r2SCAN gives orthorhombic Ca4SnBi4 (P212121) a net magnetic moment of 0.00 μB/atom.
r2SCAN+U predicts that orthorhombic MgVSiO4 (Imma) has a net magnetic moment of 0.00 μB/atom.
r2SCAN predicts that monoclinic VCoB8 (P21/c) has a net magnetic moment of 0.09 μB/atom.
r2SCAN predicts that orthorhombic WNiCu2 (Pmm2) has a net magnetic moment of 0.00 μB/atom.
r2SCAN+rVV10 predicts that Zn2S3 (I212121) has a net magnetic moment of 0.00 μB/atom.
r2SCAN predicts that orthorhombic Ca2NiSi3 (Fmmm) has a net magnetic moment of 0.00 μB/atom.
HSE06 gives double perovskite LiLa2MoO6 a net magnetic moment of 0.10 μB/atom.
r2SCAN predicts that Ba3Zn2O5 (Cmce) has a net magnetic moment of 0.00 μB/atom.
r2SCAN+U predicts that monoclinic AlRhO3 (C2/m) has a net magnetic moment of 0.00 μB/atom.
r2SCAN+U gives TiGeO2 (Pmm2) a net magnetic moment of 0.00 μB/atom.
r2SCAN predicts that hexagonal Co7Al (P-6m2) has a net magnetic moment of 1.45 μB/atom.
r2SCAN gives orthorhombic La3RuPb (Pnma) a net magnetic moment of 0.00 μB/atom.
r2SCAN predicts that K9ZrTi8Te18 (C2) has a net magnetic moment of 0.25 μB/atom.
r2SCAN+U+rVV10 predicts that orthorhombic TiSbO2 (C2221) has a net magnetic moment of 0.00 μB/atom.
r2SCAN predicts that monoclinic CuNiS4 (P21/c) has a net magnetic moment of 0.00 μB/atom.
r2SCAN predicts that orthorhombic CeRe4Al2 (Cmmm) has a net magnetic moment of 0.00 μB/atom.